DFT results

gas-phase dissociation TeHPh → TeH + Ph / r2SCAN-D4//ωB97X-D3(BJ) (remark: not checked against measurements) / ΔE_diss(0 K): 2.45 eV
gas-phase dissociation ScCl2(OEt) → ScCl(OEt) + Cl / ωB97M-V//ωB97X-D3(BJ) (remark: not checked against measurements) / ΔE_diss(0 K): 5.23 eV
gas-phase dissociation MoO(OMe) → MoO + OCH3 / CCSD(T)//ωB97X-D3(BJ) (remark: not checked against measurements; some of this molecule's thresholds have a large triples correction) / ΔE_diss(0 K): 4.62 eV
vapor-phase FeH₂(CO) splitting into neutral FeH₂ and CO fragments / CCSD(T)//ωB97X-D3(BJ) (remark: not checked against measurements; a ground state's spin is unsure) / ΔE_diss(0 K): 0.40 eV
cleavage of the TaI₄–I bond in gas-phase TaI₅ / B2GP-PLYP-D3(BJ)//ωB97X-D3(BJ) (remark: not checked against measurements) / ΔE_diss(0 K): 2.26 eV
gas-phase dissociation HfCpH3 → HfCpH2 + H / ωB97M-V//ωB97X-D3(BJ) (remark: not checked against measurements) / ΔE_diss(0 K): 3.38 eV
PBr → P + Br (gas phase) / r2SCAN-D4//ωB97X-D3(BJ) (remark: not checked against measurements) / ΔE_diss(0 K): 2.95 eV
gas-phase dissociation BMe2(OSiH3) → BMe(OSiH3) + CH3 / ωB97M-V//ωB97X-D3(BJ) (remark: not checked against measurements) / ΔE_diss(0 K): 4.43 eV
cleavage of the C2–F bond in gas-phase C₂F, parent molecule: fluoroethynyl radical / B2GP-PLYP-D3(BJ)//ωB97X-D3(BJ) (remark: not checked against measurements) / ΔE_diss(0 K): 4.73 eV
cleavage of the IrBr₂–O bond in gas-phase IrOBr₂ / r2SCAN-D4//ωB97X-D3(BJ) (remark: not checked against measurements) / ΔE_diss(0 K): 4.69 eV
vapor-phase Ir(CO)(N₂) splitting into neutral Ir(N₂) and CO fragments / B2GP-PLYP-D3(BJ)//ωB97X-D3(BJ) (remark: not checked against measurements) / ΔE_diss(0 K): 3.01 eV
gas-phase dissociation Al(nPr)Cl → AlCl + nPr / ωB97M-V//ωB97X-D3(BJ) (remark: not checked against measurements) / ΔE_diss(0 K): 1.14 eV